Calculations on NiAl [Pm-3m] (in tension along [210], other stresses relaxed) with r2SCAN meta-GGA (remark: not checked against measurements; approximate; only a few wavevectors were tested) yield a critical true stress σc (phonon instability occurs first) of 22.2 GPa and a relative elongation ΔL/L0 at the first loss of stability of 28.3 %.
Calculations on Se-doped GaAlAs2 (P-4m2, 1.4×10²¹ cm⁻³, 6.25% of As sites substituted) (ordered alloy, periodic array of neutral dopants, at the undoped r2SCAN lattice, site symmetry mm2) with r2SCAN meta-GGA (remark: not checked against measurements) yield an average Se nearest-neighbor distance of 2.558 angstrom, a smallest first-neighbour distance around selenium of 2.509 angstrom, a longest bond length around Se of 2.608 angstrom, a deviation of the selenium position from the ideal site of 0.00 angstrom and a ⟨dNN⟩ of the replaced atom in the pure host of 2.457 angstrom.
Calculations on a wurtzite ZnO(0001) capacitor with short-circuited Mo(110) electrodes (8 cation planes thick, bcc Mo strained to fit the film, single domain, planes counted from the interface that the polarization points away from) with r²SCAN+rVV10 (remark: not checked against measurements; an interface reacted) yield an average cation Bader charge in cation layer 7 of 1.19 e and an average cation Bader charge in cation layer 8 of 0.62 e.
With r²SCAN+rVV10, we obtain for a neutral S atom on Si's site in clean Si(001)-2×1, strained by −1.5% in its plane (2.29 nm² cell) (remark: this method missed its lab check; its electronic state is in doubt; may include the trapping of the dopant's carrier) a ΔE_seg (L9 → L3, sub-dimer-row site), <0 favourable of -1.30 eV, an energy change on moving the atom from the ninth to the fourth layer, between dimer rows of -0.22 eV and a segregation energy to the 6th atomic layer from the 9th (negative = energetically favored) of -0.16 eV.
With RPBE ΔSCF on r²SCAN+rVV10 geometries, we obtain for a surface Mo atom (bonded to 10 Mo, and to O, W and Cl of the adsorbate; level with the adsorbate-free surface's top heavy atom; one of 2 alike) beside intact adsorbed WOCl4 on clean Mo(110) surface (adsorbed at an areal density of 0.89/nm²) (remark: its lab check passed, but had no case like this; partly dissociated, with a bond stretched by over 18%; at best metastable, as a reacted form is lower) a Mo 3d5/2 binding energy (referenced to the Fermi level, calibrated to one measured line) of 227.84 eV and a Mo 3d5/2 binding energy shift relative to the substrate peak of -0.06 eV.
Calculations on the F_O–F_O complex in theta-Al2O3 [C2/m] (charge +1, spin 1/2, on the O site with 3 Al at a mean 1.83 Å and the O site with 3 Al at a mean 1.79 Å, about C1 symmetry, nucleus: F with 3 Al at 1.85 to 2.12 Å, part of the defect, 1.85 Å from the atom with the most spin) with HSE06 hybrid DFT (remark: this charge is never the stable one; in a test radical the isotropic part was over 25% off the all-electron value) yield a ¹⁹F principal hyperfine coupling constant (smallest in magnitude) of 672 MHz, an intermediate-magnitude principal value of the ¹⁹F hyperfine tensor of 676 MHz, a ¹⁹F principal hyperfine coupling constant (largest in magnitude) of 837 MHz and a core-polarization contribution to the isotropic ¹⁹F hyperfine constant of -21.7 MHz.
With ωB97X-D3(BJ), we obtain for the gas-phase abstraction Pt(CH3)3Cp + F → Pt(CH2)(CH3)2Cp + HF a ΔSr(T = 298 K, P = 1 bar) of 22.3 J/(mol K) and a zero-point energy correction to the reaction enthalpy of -12.5 kJ mol⁻¹.
With DFT (PBEsol), we obtain for F diffusion along the coincidence interface of Ru(0001) with Si-terminated 3C-SiC(111) (matched at 4:3 surface cells, rotated by 30°, SiC strained by 1.4% and 1.4%) (remark: the same calculation in r2SCAN missed its lab check; an idealized interface) a sum of migration energy along [2-1-10] and any defect formation energy of 1.47 eV and a sum of migration energy along [01-10] and any defect formation energy of 1.47 eV.
Calculations on the aqueous Zr(OH)3-OZr(OH)3 + H3PO4 reaction (Zr–O cleavage, ZrO2 cluster model) (no additional explicit H2O molecules, 1 mol/L etchant, path in which the incoming group first binds to the metal) with LC-ωPBE-D3(BJ)/SMD//B3LYP-D4 (remark: this method missed its lab check; the metal has fewer neighbors than in many solids, so may react far more easily than its film; the metal may hold too few waters; ωB97M-V's barriers on metals are below measured ones; forms with a further bridge, which can be much lower, were left out) yield a ΔG‡ at 25 °C (maximum rise in G from the reactants or any prior on- or off-path minimum) of 54.2 kJ mol⁻¹ and a log10 k (Eyring, per bond, k in s⁻¹, 25 °C, 1 M etchant) of 3.3.
Calculations on an In atom (bonded to 4 O; to 5 O without the defect; 2.44 Å from the defect) at an O vacancy (charge +2; the missing O was bonded to 2 In, 1 Ga and 1 Zn; nearest metals Ga at 2.1 Å, Zn at 2.4 Å, In at 2.4 Å, In at 2.7 Å and Ga at 3.0 Å) in amorphous In-Ga-Zn oxide (In:Ga:Zn = 2:1:2) with r2SCAN meta-GGA (remark: not checked against measurements; a learned potential made the glass; includes a lasting rearrangement of the glass; without the cell's charged background, about 0.2 eV higher per unit of positive charge; with the core hole its sign may differ) yield an In 1s XPS binding energy shift (initial-state approximation) referenced to the mean of all In sites in the defect-free film of 0.34 eV and an initial-state indium 1s core-electron binding energy minus that of the same atom without the defect of 0.25 eV.
With RPBE on r²SCAN geometries, we obtain for vacancy-mediated K diffusion in OsAl [Pm-3m] (substitutional on the Os site, paired with an Os vacancy, chemical potentials limited by the elemental phases or spontaneous vacancy formation, competing compounds neglected) (remark: the same calculation in r2SCAN missed its lab check; an upper bound; diffusion in real samples may be far faster) a diffusion activation energy at the equilibrium vacancy concentration under Os-rich conditions of 3.53 eV and a diffusion activation energy at the equilibrium vacancy concentration under Al-rich conditions of 2.80 eV.
Calculations on the B_Si–C_Si complex in 3C-SiC (3C polytype, charge 0, spin 1/2, about Cs symmetry, nucleus: C with 1 C at 1.68 Å and 3 Si at 1.92 to 1.93 Å, 2.55 Å from the atom with the most spin) with HSE06 hybrid DFT yield an isotropic ¹³C hyperfine coupling constant of 44.6 MHz, a b(¹³C) (where A∥ = a + 2b) of 5.45 MHz, a spin density integrated over the atom's Voronoi cell of 0.052 electrons, a s-projected spin magnetization within the atom's PAW sphere of 0.007 electrons and a Np↑ − Np↓ in the atom's PAW sphere of 0.028 electrons.
With ωB97M-V/C-PCM//B3LYP-D4, we obtain for HF2⁻-mediated Si–O bond scission in the SiO2 model cluster Si(OH)2F-OSi(OH)3 in water (1 additional explicit water molecule(s), etchant 1 mol/L, associative pathway) (remark: this method missed its lab check; the change with temperature is unreliable; with so few waters the barrier may be far off) a log10 k (Eyring, per bond, k in s⁻¹, 80 °C, 1 M etchant) of 6.9.
With one-shot HSE06 on r²SCAN+rVV10 orbitals and geometries, we obtain for a slab model of the antipolar orthorhombic Pbca ZrO2 (211) surface (free-standing, 5 cation layers) (indexed with a = 10.1 Å, b = 5.3 Å, c = 5.1 Å, 4 × (O → NH) per 91 Å² on each surface) (remark: not checked against measurements; sensitive to the arrangement of H; the k-mesh can miss a band edge) a two-surface average ionization energy (IE) of 6.36 eV, an electron affinity referenced to the mean vacuum level of the two surfaces of 1.75 eV and a calculated bandgap energy (counting any surface states) of 4.61 eV.
With finite-field PBEsol, we obtain for those unreacted O-H bonds that were held in place (3 per cell) around the step O-SiMe3* + HfCl4 → O-HfCl3* + SiMe3Cl (earlier: SiMe3(NMe2) binds at O-H and loses NMe2 as HNMe2) on α-cristobalite SiO2(101) with 4.9 single silanols per nm² (1.6 nm² cell) (remark: not checked against measurements; each bond is taken as a local mode) a pre-reaction IR intensity summed over their stretching modes, with the field perpendicular to the surface of 24 km/mol.
Calculations on Ar_i in Al7BN8 [Cm] (ordered phase of the alloy, optimal growth conditions for incorporation, Ar chemical potential 0 eV relative to its elemental reference) with r²SCAN with HSE06 band edges (remark: a lower state may be missing; the guest may have taken a host atom's site; not checked against measurements) yield a formation energy at the VBM for charge state +2 of 3.15 eV.